[HSE06 on r2SCAN geometries] a-InGaZnO4 (cooling rate 3 K/ps), O atom (bonded to 1 In, 1 Ga and 2 Zn; 2.88 Å from the defect) at an O vacancy (charge +2; the missing O was bonded to 1 In, 2 Ga and 1 Zn; nearest metals In at 2.2 Å, Zn at 2.4 Å, Ga at 2.5 Å, Ga at 2.8 Å and In at 3.1 Å) (remark: such values missed their lab check; a learned potential made the glass): electric quadrupole coupling constant C_Q of the O-17 nucleus = -1.78 MHz
[DFT (r2SCAN)] SiO2 (P3121), (10-11) surface, α-quartz structure, 16.7 Å slab, relaxed in the 1×1 cell, a corrugated cut whose sides interlock by 0.76 Å, with O outermost on both sides, for the outermost O atom (remark: the slab may have begun to change phase, so it may depend on the thickness; the indices depend on the axes' setting, which may be turned 180° about c from the usual one): out-of-plane displacement Δz from the bulk site (positive outward) = -1.06 Å, lateral displacement relative to the bulk-terminated position = 1.46 Å, Bader charge = -1.60 e, closest O-Si contact = 1.672 Å